Computed values

compound & space group & theory & Ce(III) 5d level depth below EC (est.) [eV] \\
\hline
BaLa₂ZnO₅ & I4/mcm & r2SCAN+U, at the ground state's structure & 0.12 \\
LaAl₃O₆ & C2/c & r2SCAN+U, at the ground state's structure & -0.05 \\
SrAl₂SiO₃N₂ & P2₁2₁2₁ & PBEsol, at the ground state's structure & 0.34 \\
petedunnite (CaZnSi2O6) & C2/c & r2SCAN+U, at the ground state's structure & 0.73 \\
X1-Gd₂SiO₅ & - & r2SCAN+U, at the ground state's structure & 0.64 \\
Gd₂Si₂O₇ & Pnma & r2SCAN+U, at the ground state's structure & 0.71 \\
SrB₂O₄ & Pbcn & r2SCAN+U, at the ground state's structure & 1.01 \\
Ba2ZnSi2O7 & C2/c & r2SCAN+U, at the ground state's structure & 0.84 \\
SrAlF5 & P21/c & r2SCAN+U, at the ground state's structure & 2.41 \\
Sr4Al6O12S & I-43m & r2SCAN+U, at the ground state's structure & 0.16 \\
NaGdSe₂ & R-3m & PBEsol, at the ground state's structure & 0.16 \\
YAlO₃ & P6₃cm & PBEsol, at the ground state's structure & -0.26 \\
LiGdO2 & Pnma & PBEsol, at the ground state's structure & 0.57 \\
pyrochlore La₂Zr₂O₇ & - & r2SCAN+U, at the ground state's structure & 0.17 \\
NaYP₂O₇ & P2₁ & r2SCAN+U, at the ground state's structure & 1.06 \\
Gd₃GaO₆ & Cmc2₁ & r2SCAN+U, at the ground state's structure & -0.03 \\